Computed values

Compound & Symmetry & Theory & Result \\
\hline
Fr$_2$GeCl$_4$ & I4/mmm & HSE06 & theoretical minimum direct band gap 2.404 eV \\
GaNaSi & P6$_3$/mmc & r2SCAN & V/N 23 Å3/atom \\